When CdPtF6 (space group R-3) is calculated with DFT-PBEsol, the lattice parameter along the a axis is 5.168 angstrom and the c-axis lattice parameter is 14.53 angstrom. In the lab, it shows a = 5.12, c = 14.62 Å (LiSbF6 type, powder). When the (010) monoclinic ordered GaAs$_{0.6}$Sb$_{0.4}$ surface (space group Cm) (6.3 Å thin film) is calculated with SCAN (remark: doubtful: it includes the strain energy of another functional's geometry), the surface energy is 0.66 J/m2. We ran DFT (LDA) on the (110) face of orthorhombic tridymite (SiO$_{2}$) (space group C222$_{1}$) (13.2 Å thin film) (remark: doubtful: it includes the strain energy of another functional's geometry) and found that its surface energy is 1.94 J/m2. Experimentally, SiO2 (phase not stated) has a mean surface energy of 0.287 J/m². When the (010) surface of AuCuSn2 (space group Imm2) (5.2 Å film) is calculated with DFT-PBEsol, the mean NN distance is 2.647 angstrom, the film thickness measured between the outermost atomic centers is 4.768 angstrom and the shortest nearest-neighbor distance is 2.437 angstrom. We ran DFT-r2SCAN on the (100) surface of GaAl4P5 (space group I-4) (13.1 Å film) and found that its ionization energy is 5.79 eV. We ran optB88-vdW on the (010) orthorhombic ordered Zr$_{0.5}$Ti$_{0.5}$O$_{2}$ surface (space group P2$_{1}$2$_{1}$2) (12.8 Å thin film) and found that its surface energy is 1.42 J/m2. When monoclinic magnesium cadmium oxide (MgCd$_{5}$O$_{6}$) (space group Cm) is calculated with PBE+D3, the E$_{form}$ is -1.29 eV atom⁻¹. When a Si$_{\mathrm{Al}}$ center (site 1 of 2) in rhombohedral scandium indium aluminum oxide (ScInAl$_{2}$O$_{6}$) (space group R3) (25% Si-doped) is calculated with mBJ, the theoretical max. energy gap near E$_{F}$ is 4.177 eV and the theoretical occupied-unoccupied gap is 0.000 eV. When a neutral C$_{\mathrm{i}}$ center in bcc Li (54 atoms/cell) is calculated with DFT-PBEsol, the density of states N(E) averaged over approximately E$_{F}$ ± 0.4 eV is 0.467 states/eV per atom. We ran DFT (LDA) on monoclinic ordered In$_{0.5}$Ga$_{0.5}$P$_{0.25}$Sb$_{0.75}$ (space group Cm) and found that its theoretical energy gap is 0.00 eV. We ran DFT (LDA) on the (010) orthorhombic NiAsP surface (space group Pca2$_{1}$) (11.1 Å thin film) (remark: doubtful: it includes the strain energy of another functional's geometry) and found that its surface energy is 1.10 J/m2. When Br substituting for Te (site 5 of 5) in Cd4ZnTe5 (space group Cm) (1 in 15) is calculated with DFT (LDA) (remark: doubtful: it includes the strain energy of another functional's geometry), the substitution energy is 0.20 eV.